DFT results

1. Mo3AlCN (P-3m1): DFT (PBEsol) formation enthalpy -0.16 eV atom⁻¹
2. Cu2CdSiS2Se2 (Fmm2): DFT (PBEsol) formation enthalpy -0.45 eV atom⁻¹
3. ZrVSn (I4/mmm): r2SCAN meta-GGA formation enthalpy -0.34 eV atom⁻¹
4. cubic antiperovskite Ca3GeO (Pm-3m): r2SCAN+D3(BJ) formation enthalpy -1.79 eV atom⁻¹
5. AgCuCdSiS4 (I-4): PET-MAD-S 1.6+D3(BJ) (machine-learned potential) formation enthalpy -0.65 eV atom⁻¹
6. SnPt2S2Se4 (C2/m): SCAN+rVV10 formation enthalpy -0.52 eV atom⁻¹
7. CuCNTe (R3m): PET-OMAD-S (machine-learned potential) formation enthalpy 0.39 eV atom⁻¹
8. Zr2PdGa (P4/mmm): r2SCAN meta-GGA formation enthalpy -0.61 eV atom⁻¹
9. ordered Ba0.5Sr0.5ICl (R3m): r2SCAN+D3(BJ)-ATM formation enthalpy -2.52 eV atom⁻¹
10. CdHg2S3 (Cmc21): PBEsol+D3(BJ) (remark: doubtful: it includes the strain energy of another functional's geometry) formation enthalpy -0.39 eV atom⁻¹
11. La2GaCoO6 (R-3): DFT-LDA (remark: doubtful: it includes the strain energy of another functional's geometry) formation enthalpy -2.76 eV atom⁻¹
12. Ru2Ir3Ag (P4/mmm): MS2 (remark: doubtful: it includes the strain energy of another functional's geometry) formation enthalpy 0.11 eV atom⁻¹
13. Ge3Si11 (R3m): HSE06 hybrid DFT (remark: doubtful: it includes the strain energy of another functional's geometry) formation enthalpy 0.01 eV atom⁻¹
14. K2NaTiOF5 (I4mm): WC (remark: doubtful: it includes the strain energy of another functional's geometry) formation enthalpy -3.04 eV atom⁻¹
15. ScTi2InC (P4/mmm): r2SCAN+SOC formation enthalpy -0.70 eV atom⁻¹
16. CsRbGeBr3Cl (I4mm): HSE06 hybrid DFT formation enthalpy -1.44 eV atom⁻¹
17. SnO2 (C2/m): SevenNet-l3i5 (machine-learned potential) formation enthalpy -1.59 eV atom⁻¹ [lab value: SnO2 (tetragonal, P42/mnm): formation enthalpy = -2.006 eV/atom (298 K)]
18. ordered Hf0.5Zr0.5Pd (Pmmm): DFT-LDA formation enthalpy -0.67 eV atom⁻¹
19. Ba2Zn2AsSbF2 (P4mm): HSE06 hybrid DFT formation enthalpy -1.99 eV atom⁻¹
20. MgTiN2 (I4_1/amd): MACE-MPA-0 (machine-learned potential) formation enthalpy -1.35 eV atom⁻¹
21. Sr2Sn3O8 (C2/m): MACE-MPA-0 (machine-learned potential) formation enthalpy -2.28 eV atom⁻¹
22. ZrTi4NbN6 (P3m1): r2SCAN meta-GGA formation enthalpy -1.79 eV atom⁻¹
23. ZrAlB4 (Pmmm), superlattice with 1/1 periodicity: HSE06 hybrid DFT formation enthalpy -0.50 eV atom⁻¹
24. ordered CdSn2Se2.5Te0.5 (P3m1): HSE06 hybrid DFT (remark: doubtful: it includes the strain energy of another functional's geometry) formation enthalpy -0.42 eV atom⁻¹
25. Sr3AlO (Pm-3m): TM formation enthalpy -1.18 eV atom⁻¹
26. Nb6C2ON3 (Cm): r2SCAN meta-GGA formation enthalpy -1.19 eV atom⁻¹
27. CaMgPt2Al (I-4m2): optPBE-vdW formation enthalpy -0.97 eV atom⁻¹
28. TiRuAl4 (Cmmm): SevenNet-l3i5 (machine-learned potential) formation enthalpy -0.37 eV atom⁻¹
29. K2Ag2ZrS4 (C222): r2SCAN meta-GGA formation enthalpy -1.20 eV atom⁻¹
30. Ge7S3Se4 (R3m): DFT (PBEsol) formation enthalpy -0.26 eV atom⁻¹
31. Sr2AuAl (R3m): r2SCAN meta-GGA formation enthalpy -0.52 eV atom⁻¹
32. PtGaAl2 (Cmcm): HSE06 hybrid DFT formation enthalpy -0.67 eV atom⁻¹